Computed values

According to r²SCAN, EuIr2Si2 (100) [I4/mmm] (8.1 Å thick film) has a work function Φ of 4.20 eV.
According to r2SCAN+rVV10, Ru2CoNi2Al5 (110) [P4mm] (6.2 Å thick film) has a work function Φ of 4.95 eV.
According to GGA-PBEsol, the (110) surface of TiV2Ru [F-43m] (8.5 Å film) has a work function Φ of 4.56 eV.
According to GGA-PBEsol, the (10-10) surface of Ti3Pd3Ge2Si [P-62m] (22.6 Å film) has a work function Φ of 3.79 eV.
According to MS-B86bl, a (110)-oriented slab of NiAl5 (thickness ≈ 8 Å, Ti substituted for the outermost Al) (remark: doubtful) has a work function Φ of 3.99 eV.
At the optB86b-vdW level, V3Cr2 (001) [I4/mmm] (7.3 Å thick film) shows a work function Φ of 4.15 eV.
According to HSE06, WRu2Si (110) [P4/mmm] (4.0 Å thick film) has a work function Φ of 4.75 eV.
At the GGA-PBEsol level, a (010) film of MgTiAu4 (about 9 Å thick ({001} on the underlying tetragonal axes), with Hg for the outermost Au) shows a work function Φ of 4.54 eV.